DFT results

Task: estimate the PBEsol ΔSCF on r2SCAN+rVV10 geometries result for a C atom (bonded to H, N and C) of intact adsorbed pyrrole on dried amorphous SiO2, with strained, exposed Si and 1.4 free OH per nm² (coverage 0.69 per nm²) (remark: its lab check passed, but had no case like this; one small patch, and a learned potential made the glass; the surface is metastable, as it has a lower form; less sure, as electrons probably drifted into a level that the hole pulls down).
Answer: C 1s binding energy (referenced to the vacuum level of the adsorbate-free surface, calibrated to one measured line) 292.61 eV

Q: What does RPBE ΔSCF on r2SCAN+rVV10 geometries give for a C atom (bonded to H, N and 2 C; one of 6 alike) of gaseous tris(N,N'-diisopropylformamidinato)yttrium (Y(iPr-fmd)3) (isolated, in vacuum) (remark: its lab check passed, but lacked some of these elements)?
A: The C 1s CEBE (vs. vacuum, calibrated to one measured line) is 290.82 eV and the C 1s core-level shift with respect to C bound to 4 H atoms in gaseous CH$_{4}$ is -0.02 eV.

Task: estimate the PBEsol ΔSCF on r2SCAN+rVV10 geometries result for a C atom (bonded to O and Co; one of 2 alike) of intact adsorbed CoCp(CO)2 on clean Si(100)-p(2×2) surface with asymmetric dimers (at a coverage of 0.85/nm²) (remark: its lab check passed, but had no case like this; partly dissociated, with a bond stretched by over 18%; less sure, as electrons probably drifted into a level that the hole pulls down).
Answer: C 1s binding energy (referenced to the vacuum level of the adsorbate-free surface, calibrated to one measured line) 292.21 eV

Q: What does r2SCAN ΔSCF on r2SCAN+rVV10 geometries give for a C atom (bonded to O and Co, and to Ni of the surface) of intact adsorbed Co(CO)3(NO) on clean (010)-oriented NiSi surface (Pnma convention, b shorter than a and c) (at a coverage of 0.89/nm²) (remark: its lab check passed, but had no case like this; the thin slab distorts; the surface is metastable, as it has a lower form; partly dissociated, with a bond stretched by over 18%; a bond of the surface opens)?
A: The C 1s binding energy (referenced to the Fermi level, calibrated to one measured line) is 285.90 eV.

Q: What does r2SCAN ΔSCF on r2SCAN+rVV10 geometries give for a C atom (bonded to 3 H and O) of intact adsorbed MeOH on fluorinated monoclinic HfO$_{2}$(-111) surface (18.3 F/nm²) (at a coverage of 0.76/nm²) (remark: its lab check passed, but had no case like this; the surface is metastable, as it has a lower form; a bond of the surface opens)?
A: The C 1s binding energy (referenced to the vacuum level of the adsorbate-free surface, calibrated to one measured line) is 292.98 eV.

Task: estimate the PBEsol ΔSCF on r2SCAN+rVV10 geometries result for a C atom (bonded to 3 H and C; C-C 1.53 Å) of gaseous 2,2,6,6-tetramethyl-3,5-heptanedione (enol) (Hthd) (isolated, in vacuum).
Answer: C 1s CEBE (vs. vacuum, calibrated to one measured line) 290.18 eV and C 1s core-level shift with respect to C bound to 4 H atoms in gaseous CH$_{4}$ -0.66 eV

Q: What does HSE06 ΔSCF on r2SCAN+rVV10 geometries give for a C atom (bonded to H and 2 C) of gaseous acetylacetone (enol) (Hacac) (isolated molecule)?
A: The C 1s CEBE (vs. vacuum, calibrated to one measured line) is 290.16 eV and the C 1s core-level shift with respect to C bound to 4 H atoms in gaseous CH$_{4}$ is -0.68 eV.

Q: What does r2SCAN ΔSCF on r2SCAN+rVV10 geometries give for a C atom (in C3H9Si; bonded to 3 H and Si; one of 3 alike) of reacted SiMe3Cl (split into C3H9Si (on O) and Cl (with no bond to the surface)) on non-crystalline Al$_{2}$O$_{3}$ carrying 7.2 OH per nm² of surface (at a coverage of 0.90/nm²) (remark: its lab check passed, but had no case like this; one small patch, and a learned potential made the glass; the surface is metastable, as it has a lower form; other products may be lower)?
A: The C 1s binding energy (referenced to the vacuum level of the adsorbate-free surface, calibrated to one measured line) is 289.16 eV.

Q: What does r2SCAN ΔSCF on r2SCAN+rVV10 geometries give for a C atom (in CH3AlCl; bonded to 3 H and Al) of reacted AlMe2Cl (split into CH3AlCl (on Co and Si) and CH3 (on Si)) on clean Si-Co-Si trilayer-terminated CoSi$_{2}$(111) (at a coverage of 0.91/nm²) (remark: its lab check passed, but had no case like this; other products may be lower)?
A: The C 1s binding energy (referenced to the Fermi level, calibrated to one measured line) is 283.32 eV.

Task: estimate the r2SCAN ΔSCF on r2SCAN+rVV10 geometries result for a C atom (bonded to 2 H, and to 3 Ru of the surface) of intact adsorbed CH2 on (0001) face of ruthenium with 25% of its hcp hollows filled by oxygen in a 2×2 superstructure (at a coverage of 0.99/nm²).
Answer: C 1s binding energy (referenced to the Fermi level, calibrated to one measured line) 283.46 eV

Task: estimate the PBEsol ΔSCF on r2SCAN+rVV10 geometries result for a C atom (bonded to 2 H, C and S) of intact adsorbed EtSH on pristine β-Si$_{3}$N$_{4}$(0001) (at a coverage of 0.67/nm²) (remark: its lab check passed, but had no case like this; the surface is metastable, as it has a lower form; at best metastable, as a reacted form is lower).
Answer: C 1s binding energy (referenced to the vacuum level of the adsorbate-free surface, calibrated to one measured line) 291.38 eV

Task: estimate the r2SCAN ΔSCF on r2SCAN+rVV10 geometries result for a C atom (bonded to N and 2 C; 3.8 Å above the adsorbate-free surface's top heavy atom) of intact adsorbed benzotriazole on bare, unpassivated (110) NiAl (at a coverage of 1.08/nm²) (remark: its lab check passed, but had no case like this).
Answer: C 1s binding energy (referenced to the Fermi level, calibrated to one measured line) 286.38 eV